anisotropic Eliashberg theory in r2SCAN gives hexagonal Sc3SeS2 in P6_3/mmc, #194 (spin-orbit: if heavy) a superconducting temperature by anisotropic Eliashberg theory in r2SCAN, with any correction for spin-orbit coupling of 3.9 K.

r²SCAN gives the tetragonal Sc5OsZn4(001) surface in P4/mmm, #123 a surface energy of 1.35 J/m².

HSE06 gives MgMnTi2O6 in R3 a free path beyond which half of the heat is carried at 300 K by the Boltzmann equation in HSE06 of 48.7 nm and a share of the heat-carrying phonons' scattering that is by four-phonon collisions at 300 K by the Boltzmann equation in HSE06 of 5.1 %.

r2SCAN+DMFT at 600 K with a fixed double counting gives Mn7Fe in Fm-3m a daylight transmittance of a metal's 10 nm film by DMFT of 18 %, a paramagnet's gap in DMFT's optics of 0.0 eV, a weight of the conductivity under 0.5 eV by DMFT, as a share of the bands' of 44 %, an absorption coefficient at 5000 nm by DMFT of 29.9 per μm, a reflectance at 5000 nm by DMFT of 85 % and a solar absorptance of a flat surface by DMFT of 31.4 %.